Cs$_{2}$AgSbBr$_{6}$ double perovskite (Fm$\bar{3}$m) by r2SCAN+rVV10 => density ρ 4.69 g cm⁻³, energy relative to competing phases -4 meV per atom, E$_{coh}$ 2.88 eV per atom
SrRuSi (P4/nmm), NSP calculation by GGA-PBE => calculated band gap E$_{g}$ 0.00 eV
TiIrGe (Pnma), (1 0 1) surface by r2SCAN meta-GGA => surface energy γ 1.85 J/m2
TiN (B$_{1}$) with the N-richness parameter set to 0.98 by VASP (PBEsol) => contribution of {100} facets to the total surface area 96.6 %, avg. workfunction 3.25 eV, average surface stress 4.23 N/m
Tm(SeO$_{3}$)Cl (Pnma) by r2SCAN meta-GGA (remark: 4f moments left out) => net magnetization 0.00 μB/atom
Mg$_{4}$Cu$_{3}$Sn$_{4}$ (P$\bar{4}$m2) by r2SCAN meta-GGA => density ρ 5.47 g cm⁻³, E$_{coh}$ 3.00 eV per atom, total DOS at the Fermi energy 0.357 per eV per atom
LaCuZnAs$_{2}$ (P3m1), (0001) surface by r2SCAN meta-GGA (remark: may be polar) => surface energy γ 0.64 J/m2
BaLa$_{3}$Pr$_{2}$Ni$_{6}$ (P2$_{1}$/m) by r2SCAN meta-GGA => enthalpy of formation -0.18 eV per atom